First-principles data

Ge at the (10-12)[1-210] symmetric tilt grain boundary in hcp Ru, one solute atom per 0.69 nm² by r²SCAN (remark: not checked against measurements) => segregation energy to the free surface, referenced to a substitutional solute in bulk Ru, without solute migration to another surface site after cleavage (negative favours segregation) -1.39 eV